Calculated properties

HSE06@PBE predicts that a 2D form of SnGeSeTe (uniaxial strain of -1.6% in the sheet plane, transverse to the shortest primitive vector) (remark: doubtful) has an electron affinity of 3.0 eV. DFT-PBE gives a 2D form of InOCl an electron affinity of 4.6 eV.